Simulation summary

Task: estimate the r2SCAN result for orthorhombic Mg2Pt3Al9 intermetallic (Cmcm).
Answer: average imaginary part of the interband relative permittivity (800–2500 nm) 35

Q: What does r2SCAN give for orthorhombic NbWNi6 intermetallic (Pmm2)?
A: The average imaginary part of the interband relative permittivity (800–2500 nm) is 34.